{"compound": "In3GaS3Se3", "space_group": "R3", "system": "neutral Ga vacancy, 40-atom cell, from the pure elements", "method": "optB88-vdW", "remark": "doubtful: it includes the strain energy of another functional's geometry", "formation energy E_f [eV]": 3.36}
{"compound": "Ga₆AlSb₇", "space_group": "No. 1", "system": "neutral vacancy on the gallium sublattice (site 4 of 6), relative to the pure elements, supercell of 28 atoms", "method": "PBEsol+D3", "remark": "doubtful: it includes the strain energy of another functional's geometry", "formation energy E_f [eV]": 2.21}
{"compound": "Ta₅WCN₅", "space_group": "No. 6", "system": "neutral vacancy on the nitrogen sublattice (site 1 of 5), relative to the pure elements, supercell of 24 atoms", "method": "r2SCAN meta-GGA", "formation energy E_f [eV]": 3.34}
{"compound": "Na2BiInSe4", "space_group": "P2/m", "system": "neutral Na-on-In antisite, 32-atom cell, from the pure elements", "method": "DFT (PBEsol)", "formation energy E_f [eV]": 0.99}